Cd2Hg2SeTe3 [Cm] by HSE06 hybrid DFT => calculated band gap 0.2 eV